At the GGA-PBEsol level, the Σ27 (552)[1-10] symmetric tilt grain boundary in bcc W (remark: not checked against measurements) shows a work of separation of 5.08 J/m².